When zirconium(IV) selenide in #137 is calculated with DFT (PBE), the lowest zone-center optical phonon frequency (negative if imaginary) is -48.90 cm⁻¹. We ran DFT (PBE) on Ni2PCl in P-4m2 (+1% biaxial strain in the (001) plane) and found that its energy difference ΔE with respect to the unstrained lattice is 0.766 meV atom⁻¹ and its avg. in-plane stress (+ = tension) is 0.924 GPa.